monoclinic In$_{4}$Sb$_{2}$STe$_{8}$ (space group C2/m, No. 12) by r²SCAN+rVV10 → cell volume per atom 31.2 A^3/atom
B2NP (space group R3m), -2.4% biaxial strain in the (0001) plane by LDA → cell volume per atom 8.2 A^3/atom
monoclinic CrMoB$_{8}$ (space group C2/m, No. 12), 6 GPa by GGA-PBE → cell volume per atom 7.8 A^3/atom
monoclinic VSr$_{2}$OF$_{6}$ (space group Cc, No. 9) by PBE+U → cell volume per atom 14.0 A^3/atom